Computed values

[transition-state theory on optB88-vdW//r²SCAN+rVV10 (no better than guessing on published processes)] TiN(111) having a complete layer of O at the next N positions with H on one O in three, as against amorphous HfO2 with 6.7 OH/nm², initial uptake of tetrakis(dimethylamido)hafnium after the inhibitor (dimethylamino)trimethylsilane (100 Pa; a layer with a one-molecule gap in each cell wherever it stays), 10 Pa precursor partial pressure (remark: r2SCAN+rVV10 missed its lab check on sticking probabilities; first steps on ideal surfaces, not a film's selectivity; one patch of a glass that a learned potential made; this approach missed its lab check on selectivity; uptake on HfO2 is rough; uptake on oxidised TiN is rough): log₁₀ of the uptake-rate ratio of oxidized TiN to HfO2 at 150 °C = 0.0, log₁₀ of the uptake-rate ratio of oxidized TiN to HfO2 at 250 °C = 0.1